- c-boron nitride, Co_B, neutral, 2 unpaired electrons: DFT-PBEsol (remark: rough, as its electronic state depends on the k-points; the force constants are rough; sensitive to a small gap between the defect's levels) force constant k of the Co–N stretch (4 nearest N atoms) 20.9 eV/Å²